First-principles data

With PBEsol (partly with r²SCAN force constants) + T-matrix and Boltzmann transport, we obtain for an Al-on-Zr substitution (Al_{Zr}) in monoclinic ZrO2 in #14 (direction-averaged, defect charge -1, carrier-phonon scattering not included) (remark: the same calculation in r2SCAN missed its lab check on dopants that give free carriers; the defect's scattering is probably a little low; the host's anharmonic force constants fit less well than usual) a critical defect density n_c for a 10% loss of lattice thermal conductivity (LTC) at 300 K of 8.5e+19 per cm³. With r²SCAN + T-matrix and Boltzmann transport, we obtain for a Li-on-Si substitution (Li_{Si}) in beta-Si3N4 (direction-averaged, defect charge -3, carrier-phonon scattering not included) (remark: this method missed its lab check on dopants that give free carriers; the defect's scattering is probably a little low; this method makes the pure crystal's conductivity far too high; a defect's relative effect may be much too large) a critical defect density n_c for a 10% loss of lattice thermal conductivity (LTC) at 300 K of 7.4e+18 per cm³ and a critical defect density n_c for a 50% loss of lattice thermal conductivity (LTC) at 300 K of 1.1e+20 per cm³. With PBEsol (partly with r²SCAN force constants) + T-matrix and Boltzmann transport, we obtain for interstitial Li in MgO in Fm-3m (charge +1, no free-carrier scattering) (remark: the same calculation in r2SCAN missed its lab check on dopants that give free carriers; the defect's scattering is probably a little low) a critical defect density n_c for a 10% loss of lattice thermal conductivity (LTC) at 300 K of 3.4e+19 per cm³ and a critical defect density n_c for a 50% loss of lattice thermal conductivity (LTC) at 300 K of 5.3e+20 per cm³. Calculations on F on P's site in zinc-blende InP in F-43m (neutral, F relaxed off the site, like an interstitial beside a vacancy) with PBEsol (partly with r²SCAN force constants) + T-matrix and Boltzmann transport (remark: the same calculation in r2SCAN missed its lab check; rough, as an atom is too loosely held to be harmonic) yield a critical defect density n_c for a 10% loss of lattice thermal conductivity (LTC) at 300 K of 7.7e+17 per cm³ and a critical defect density n_c for a 50% loss of lattice thermal conductivity (LTC) at 300 K of 1.5e+19 per cm³.